DFT results

AgBi3Cl2O4 [Amm2] | hybrid DFT (HSE06) | calculated lowest direct bandgap 3.11 eV | calculated band gap in the presence of spin-orbit coupling 2.89 eV
LaNi2Si2 [I4/mmm] | phonons alone in r2SCAN, at 300 K | electron mean free path λ at room temperature (r2SCAN) 5.3 nm
Cs2Pd3Se4 [Fmmm] | r2SCAN+rVV10 | D_calc 5.89 g/cm³ | formation energy with respect to competing phases -77 meV per atom | atomization energy per atom 3.71 eV atom⁻¹
cesium tetrafluorobromate [Immm] | r2SCAN+rVV10 | V/N 19 Å3/atom
antimony trifluoride [Aea2] | PBE0 | E_f -2.4 eV atom⁻¹ [measured: SbF3 (Ama2): formation enthalpy = -909 kJ/mol, or -2.36 eV/atom (298 K)]
As2HgNa4 [R-3m] | r2SCAN+rVV10 | ε(0) 9
NH4ICl2 [P-421m] | r2SCAN+D4 | D_calc 2.42 g/cm³ | formation energy with respect to competing phases 14 meV per atom
Hf3Tc2Zn [P-3m1] | linear response in r2SCAN | electron-phonon coupling strength 0.25